When 2-atom Re nucleus on H-terminated Si(111) (1 H per top Si) (lowest form found, including any reaction with the surface) is calculated with HSE06+D3(BJ)//r²SCAN+rVV10 (remark: the same calculation in r2SCAN+rVV10 missed its lab check; it reacts with the surface, and a lower structure may well be missing; the program warned about an electronic state), the −E_form per atom of the adsorbed cluster, relative to isolated adatoms (positive = stable) is 0.32 eV. We ran RPBE on Ta_2 on TiN(111) whose next N layer is fully replaced by O (lowest form found, unreacted with the surface) (remark: the same calculation in r2SCAN+rVV10 missed its lab check; rests on an intact structure that is metastable against reacting with the surface; an idealized termination) and found that its −E_form per atom of the adsorbed cluster, relative to isolated adatoms (positive = stable) is -0.94 eV, its binding energy of one atom to the rest of the adsorbed cluster, relative to an isolated adatom (positive if bound) is -1.88 eV, its ΔE per atom relative to bulk metal is 3.14 eV and its energy released per atom on forming the adsorbed cluster from free gas-phase atoms (positive if exothermic) is 4.34 eV.